Calculated properties

r2SCAN+rVV10 predicts that the reaction Si-Si + HBr → Si-Br + H-Si of one molecule with one Si-Si bond in SiOₓ (amorphous, x = 1.75, cell formula Si40O70) (at one 2.3 Å bond picked for a low product, with the attacked Si bonded to 3 O and 1 Si, and the leaving Si to 3 O and 1 Si at angles of 110°, 110° and 111° to the bond) (remark: not checked against measurements; the glass is a bond-switching model) has an energy of the molecule beside the bond before it reacts (relative to the free gas and the empty glass) of 1.10 eV. r2SCAN on r2SCAN+rVV10 geometries predicts that the reaction Si-C + H2S → Si-SH + H-C of one molecule with one Si-C bond in hydrogenated amorphous silicon carbide (a-SiC:H, 42 at.% H, Si40C44H60 cell) (at one 1.88 Å bond picked as typical, with the attacked Si bonded to 4 C, and the leaving C to 2 H and 2 Si at angles of 107°, 108° and 111° to the bond) (remark: not checked against measurements; the glass is a bond-switching model) has an energy of the molecule beside the bond before it reacts (relative to the free gas and the empty glass) of 0.11 eV. r2SCAN on r2SCAN+rVV10 geometries gives the reaction Se-Se + H2 → Se-H + H-Se of one molecule with one Se-Se bond in a-As2Se3 (at one 2.36 Å bond picked as typical, with the attacked Se bonded to 1 Se and 1 As, and the leaving Se to 1 Se and 1 As at an angle of 97° to the bond) (remark: not checked against measurements; a learned potential made the glass) an energy of the molecule beside the bond before it reacts (relative to the free gas and the empty glass) of 0.63 eV. r2SCAN on r2SCAN+rVV10 geometries predicts that the reaction Si-Si + NH3 → Si-NH2 + H-Si of one molecule with one Si-Si bond in silicon-rich hydrogenated amorphous silicon nitride (SiN:H) with 13% H (modelled as Si52N56H16) (at one 2.36 Å bond picked as typical, with the attacked Si bonded to 1 H, 2 N and 1 Si, and the leaving Si to 3 N and 1 Si at angles of 104°, 107° and 116° to the bond) (remark: not checked against measurements; the glass is a bond-switching model) has an energy of the molecule beside the bond before it reacts (relative to the free gas and the empty glass) of 1.26 eV. PBE0-D3(BJ) on r2SCAN+rVV10 geometries gives the reaction Si-O + HBr → Si-Br + H-O of one molecule with one Si-O bond in a-SiOCN containing 11 at.% H (Si40O40N18C10H14 cell) (at one 1.64 Å bond picked as typical, with the attacked Si bonded to 2 O and 2 C, and the leaving O to 2 Si at an angle of 120° to the bond) (remark: not checked against measurements; the glass is a bond-switching model) an energy of the molecule beside the bond before it reacts (relative to the free gas and the empty glass) of 0.75 eV. r2SCAN on r2SCAN+rVV10 geometries predicts that the reaction Ga-O + NH3 → Ga-NH2 + H-O of one molecule with one Ga-O bond in amorphous InGaZnO4 (at one 1.84 Å bond picked as typical, with the attacked Ga bonded to 4 O, and the leaving O to 2 Ga and 1 Zn at angles of 111° and 113° to the bond) (remark: not checked against measurements; a learned potential made the glass; other bonds change too; the search is unsure in glasses with a metal) has an energy of the molecule beside the bond before it reacts (relative to the free gas and the empty glass) of 1.38 eV. rev-vdW-DF2 on r2SCAN+rVV10 geometries predicts that the reaction Ge-S + HBr → Ge-Br + H-S of one molecule with one Ge-S bond in a-GeS2 (at one 2.21 Å bond picked for a low transition state, with the attacked Ge bonded to 4 S, and the leaving S to 2 Ge at an angle of 99° to the bond) (remark: not checked against measurements; a learned potential made the glass) has an energy of the molecule beside the bond before it reacts (relative to the free gas and the empty glass) of -0.47 eV. r2SCAN+rVV10 gives the reaction Si-O + H2 → Si-H + H-O of one molecule with one Si-O bond in SiO2 (amorphous, low density) (at one 1.62 Å bond picked as typical, with the attacked Si bonded to 4 O, and the leaving O to 2 Si at an angle of 129° to the bond) (remark: not checked against measurements; the glass is a bond-switching model) an energy of the molecule beside the bond before it reacts (relative to the free gas and the empty glass) of -0.10 eV. r2SCAN on r2SCAN+rVV10 geometries gives the reaction Ge-Se + H2O → Ge-OH + H-Se of one molecule with one Ge-Se bond in a-GeSe2 (at one 2.36 Å bond picked as typical, with the attacked Ge bonded to 4 Se, and the leaving Se to 2 Ge at an angle of 95° to the bond) (remark: not checked against measurements; a learned potential made the glass) an energy of the molecule beside the bond before it reacts (relative to the free gas and the empty glass) of -0.27 eV. r2SCAN on r2SCAN+rVV10 geometries gives the reaction W-O + H2 → W-H + H-O of one molecule with one W-O bond in a-WO3 (at one 2.02 Å bond picked as typical, with the attacked W bonded to 5 O, and the leaving O to 2 W at an angle of 170° to the bond) (remark: not checked against measurements; a learned potential made the glass; its cells are open ones, with large voids; the search is unsure in glasses with a metal) an energy of the molecule beside the bond before it reacts (relative to the free gas and the empty glass) of -0.05 eV. PBE0-D3(BJ) on r2SCAN+rVV10 geometries gives the reaction Si-N + H2 → Si-H + H-N of one molecule with one Si-N bond in a-Hf2Si2O5N2 (at one 1.78 Å bond picked for a low product, with the attacked Si bonded to 3 O and 1 N, and the leaving N to 3 Si at angles of 116° and 120° to the bond) (remark: not checked against measurements; a learned potential made the glass; the search is unsure in glasses with a metal) an energy of the molecule beside the bond before it reacts (relative to the free gas and the empty glass) of 0.26 eV. PBE0-D3(BJ) on r2SCAN+rVV10 geometries predicts that the reaction P=O + H2 → P(H)-OH of one molecule with one P=O bond in BPSG with an atomic ratio B:P:Si = 3:2:14 (modeled as Si28B6P4O75) (at one 1.45 Å bond picked as typical, with the attacked P bonded to O at 1.45, O at 1.57, O at 1.57 and O at 1.58 Å, and the double bond's O to 1 P) (remark: not checked against measurements; the glass is a bond-switching model) has an energy of the molecule beside the bond before it reacts (relative to the free gas and the empty glass) of -0.11 eV.